Computed values

- adsorbate-free Co (0001) facet, surface Co atom (bonded to H and 9 Co; level with the adsorbate-free surface's top heavy atom; one of 6 alike) beside the adsorbed product of the step SiH2* → SiH* + H* (earlier: SiH4 dissociates at its bond to H, then the fragment gives H to the face), 1.19 nm⁻² coverage: r2SCAN ΔSCF on r2SCAN+rVV10 geometries (remark: its lab check passed, but had no case like this; its calibration, in a metal, may not carry over; the product may have lower forms; about the mean of a spin-split line) core-level Co 2p3/2 binding energy (from the Fermi level, calibrated to one measured line) 778.41 eV